BaCrO4 (barium chromate) (I41/amd, #141), (100) surface plane, film thickness 3.9 Å by HSE06 hybrid DFT -> calculated smallest direct gap 4.556 eV [expt.: bulk BaCrO4 (Pnma): band gap 2.6 eV]
Sc4GaC2Bi (P-6m2), (11-20) surface, 5.0 Å film by HISS (remark: doubtful: it includes the strain energy of another functional's geometry) -> surface energy 1.60 J/m²
α-PbO2-type GeO2 (Pbcn) by DFT-LDA (remark: doubtful) -> hole mass (harmonic mean over directions) 0.894 m_e
Pt9CuIn2 (P4/mmm, #123), neutral C_{i}, periodic cell with 24 atoms by TM -> density of states within about 0.4 eV of the Fermi level 0.694 states/eV per atom
UTcC2 (Pnma), (001) surface, 11.0 Å film by DFT (PBEsol) -> surface energy 3.00 J/m²
MoFe4 (I4/m, #87), (110) surface plane, film thickness 18.0 Å by MS-B86bl (remark: doubtful: it includes the strain energy of another functional's geometry) -> surface energy 2.85 J/m²
Sr2Pt4Zn3Al (P-4m2), neutral Zn-on-Pt antisite (site 1 of 3), 40-atom cell, from the pure elements by DFT (PBEsol) -> defect formation energy 1.17 eV
Ba3Au4 (R-3), neutral Au vacancy (site 3 of 3), 28-atom cell by rev-vdW-DF2 -> density of states within about 0.4 eV of the Fermi level 0.553 states/eV per atom